DFT results

Crystal, Case, Theory, Remark, Quadrupole coupling constant C_Q of ¹¹⁵In [MHz]
melt-quenched amorphous InGaZnO4 (quench rate 270 K/ps), "In atom (bonded to 6 O; to 5 O without the defect; 3.25 Å from the defect) at interstitial H (charge +1; as a hydroxyl; nearest metals Ga at 2.4 Å, Zn at 2.4 Å, Zn at 2.6 Å, Zn at 2.9 Å and Zn at 3.2 Å)", LAK on r2SCAN geometries, "such values missed their lab check, which had only other elements; a learned potential made the glass", 155